DFT-HSE06 run on t-hafnium(IV) oxide, C interstitial finished: shortest C–O separation, defect charge -2 = 1.43 angstrom
r2SCAN on r2SCAN+rVV10 geometries run on bare Mo(110), surface Mo atom (bonded to 10 Mo, and to N of the adsorbate; 0.2 Å above the adsorbate-free surface's top heavy atom; one of 3 alike) beside intact adsorbed W(NtBu)2(NMe2)2, coverage 0.65 per nm² (remark: partly dissociated, with a bond stretched by over 18%; at best metastable, as a reacted form is lower) finished: Bader charge on Mo in the ground state = 0.35 e, Bader charge of Mo with the core hole (hole charge included) = -0.11 e, full span of initial-state Mo 3d5/2 XPS shifts within the set of like atoms (highest − lowest) = 0.22 eV